Calculated properties

* tetragonal iridium(IV) oxide [P42/mnm], argon trapped by the oxygen vacancy, Ar coordination: 3 Ir + 6 O: DFT (r2SCAN) partial charge on argon from Bader analysis 0.08 e, V_Bader(Ar) 13.8 Å^3